{"formula": "MgBaSbF", "sg": "P4/nmm", "xc": "DFT-r2SCAN", "crystallographic density Dx [g/cm3]": 4.82, "ΔE vs. competing phases [meV/atom]": -25, "energy of cohesion [eV/atom]": 3.99}
{"formula": "GaCd2Li5Ge2O10", "sg": "P2_1", "xc": "DFT-r2SCAN", "crystallographic density Dx [g/cm3]": 4.61, "ΔE vs. competing phases [meV/atom]": 10, "energy of cohesion [eV/atom]": 4.43}
{"formula": "Ta3GeC2", "sg": "P6_3/mmc", "xc": "DFT-r2SCAN", "crystallographic density Dx [g/cm3]": 13.54, "energy of cohesion [eV/atom]": 7.68, "density of states at the Fermi level [per eV per atom]": 0.36}
{"formula": "NaSb2Te2", "sg": "Immm", "xc": "r2SCAN+rVV10", "crystallographic density Dx [g/cm3]": 5.66, "energy of cohesion [eV/atom]": 2.72, "density of states at the Fermi level [per eV per atom]": 0.157}
{"formula": "TaW4C5", "sg": "P63/mmc", "xc": "DFT-r2SCAN", "crystallographic density Dx [g/cm3]": 15.40, "ΔE vs. competing phases [meV/atom]": 77, "energy of cohesion [eV/atom]": 7.99, "density of states at the Fermi level [per eV per atom]": 0.37}
{"formula": "ThTe2", "sg": "P-3m1", "xc": "r2SCAN+rVV10", "crystallographic density Dx [g/cm3]": 6.74, "ΔE vs. competing phases [meV/atom]": 79, "energy of cohesion [eV/atom]": 5.13}
{"formula": "Hf2ThS6", "sg": "P-31m", "xc": "r2SCAN+rVV10", "crystallographic density Dx [g/cm3]": 5.80, "ΔE vs. competing phases [meV/atom]": 108, "energy of cohesion [eV/atom]": 6.11}
{"formula": "SnAu4Cu2Pd3", "sg": "Cmmm", "xc": "r2SCAN+rVV10", "crystallographic density Dx [g/cm3]": 14.40, "ΔE vs. competing phases [meV/atom]": 28, "energy of cohesion [eV/atom]": 4.24, "density of states at the Fermi level [per eV per atom]": 0.26}
{"formula": "Na2Li7Mg3Au6In3Sn3", "sg": "P3m1", "xc": "r2SCAN+rVV10", "crystallographic density Dx [g/cm3]": 7.79, "ΔE vs. competing phases [meV/atom]": 45, "energy of cohesion [eV/atom]": 2.96, "density of states at the Fermi level [per eV per atom]": 0.21}
{"formula": "Ge5Se4S", "sg": "Cm", "xc": "DFT-r2SCAN", "crystallographic density Dx [g/cm3]": 5.04, "energy of cohesion [eV/atom]": 3.41}
{"formula": "Ti2CuO5", "sg": "Cmcm", "xc": "r2SCAN+U", "crystallographic density Dx [g/cm3]": 4.35, "ΔE vs. competing phases [meV/atom]": 84}
{"formula": "Rh2ZrMg", "sg": "Fm-3m", "xc": "DFT-PBEsol", "crystallographic density Dx [g/cm3]": 8.42, "ΔE vs. competing phases [meV/atom]": -56, "density of states at the Fermi level [per eV per atom]": 0.26}
{"formula": "ZnPd7Ca2P3", "sg": "I-4m2", "xc": "DFT-r2SCAN", "crystallographic density Dx [g/cm3]": 7.52, "ΔE vs. competing phases [meV/atom]": -11, "energy of cohesion [eV/atom]": 4.26, "density of states at the Fermi level [per eV per atom]": 0.32}
{"formula": "MoVTiN3", "sg": "R3", "xc": "DFT-PBEsol", "crystallographic density Dx [g/cm3]": 7.14, "ΔE vs. competing phases [meV/atom]": 7, "density of states at the Fermi level [per eV per atom]": 0.09}
{"formula": "Sc3YRb4S8", "sg": "R-3m", "xc": "DFT-r2SCAN", "crystallographic density Dx [g/cm3]": 3.39, "ΔE vs. competing phases [meV/atom]": 9, "energy of cohesion [eV/atom]": 4.69}
{"formula": "La3O8", "sg": "Cm", "xc": "DFT-r2SCAN", "crystallographic density Dx [g/cm3]": 5.76, "energy of cohesion [eV/atom]": 5.59}